rh-indium oxide (0001), 9.7 Å thick; DFT-r2SCAN; ionization potential: 6.80 eV [measured: In2O3 (Ia-3): ionisation energy 8.15 eV]
CdZnS2, (11-20) film, about 8 Å thick (on the ordered crystal's own axes), with Te for the outermost S; PBE+D3(BJ); electron affinity: 3.38 eV